{"compound": "a free-standing (010) film of 6 cation layers cut from polar orthorhombic (Pca21) ZrO2", "system": "polar axis c, with 1 × (3 O replaced by 2 N) on each face per 27 Å² cell", "method": "r²SCAN+rVV10", "remark": "not checked against measurements", "mean bond length of N bound to 4 cations (at the surface) [Å]": 2.13, "mean Bader charge of N bound to 4 cations (at the surface) [e]": -1.68, "mean bond length of O bound to 2 cations (at the surface) [Å]": 2.03, "mean Bader charge of O bound to 2 cations (at the surface) [e]": -1.31, "mean bond length of O bound to 4 cations (at the surface) [Å]": 2.20, "mean Bader charge of O bound to 4 cations (at the surface) [e]": -1.38}
{"compound": "freestanding Hf0.5Zr0.5O2 membrane with (001) faces and 6 cation layers, derived from the monoclinic P21/c polymorph", "system": "interleaved Hf and Zr planes, both faces modified with 2 NH-for-O replacement(s) each per 27 Å² cell", "method": "r²SCAN+rVV10", "remark": "not checked against measurements; sensitive to the arrangement of H", "mean bond length of N bound to 4 cations (at the face with the lower vacuum level) [Å]": 2.19, "mean Bader charge of N bound to 4 cations (at the face with the lower vacuum level) [e]": -1.71, "mean bond length of NH2 bound to 2 cations (at the face with the lower vacuum level) [Å]": 2.34, "mean Bader charge of NH2 bound to 2 cations (at the face with the lower vacuum level) [e]": -0.67, "mean bond length of O bound to 2 cations (at the face with the lower vacuum level) [Å]": 2.03, "mean Bader charge of O bound to 2 cations (at the face with the lower vacuum level) [e]": -1.29}
{"compound": "free-standing (0001) film of 5 cation layers cut from layered hexagonal (P63/mmc) AlN", "system": "hkl relative to a 3.3 Å × 3.3 Å × 4.1 Å cell, unpassivated", "method": "r²SCAN+rVV10", "remark": "not checked against measurements", "mean bond length of N bound to 4 cations (at the surface) [Å]": 1.95, "mean Bader charge of N bound to 4 cations (at the surface) [e]": -2.40}